Computed values

formula  system  theory  remark  ¹⁷O quadrupole coupling constant (C_Q) [MHz]
amorphous In-Ga-Zn oxide (In:Ga:Zn = 3:1:1)  O atom (bonded to 2 In, 1 Ga and 1 Zn; 2.96 Å from the defect) at an O vacancy with one H 3.9 Å away (charge -1; as H on metal; the missing O was bonded to 2 In and 1 Zn; the metals nearest to the vacant site are Ga at 1.1 Å, Zn at 1.8 Å, Zn at 2.0 Å, In at 3.3 Å and Zn at 3.4 Å)  HSE06 on r2SCAN geometries  such values missed their lab check; a learned potential made the glass; it may ionize in a larger cell; metals trap two of the electrons, and in HSE06 such forms are almost never as stable as charge +1  -3.16
amorphous phase of In-Ga-Zn-O with 3:2:1 cation stoichiometry  O atom (bonded to 2 In, 1 Ga and 1 Zn; 3.12 Å from the defect) at interstitial H (charge -1; as a hydroxyl; nearest metals Zn at 2.4 Å, Zn at 2.6 Å, Ga at 2.7 Å, In at 2.7 Å and In at 3.0 Å)  LAK on r2SCAN geometries  such values missed their lab check; a learned potential made the glass; metals trap two of the electrons, and in HSE06 such forms are almost never as stable as charge +1; includes a lasting rearrangement of the glass  2.70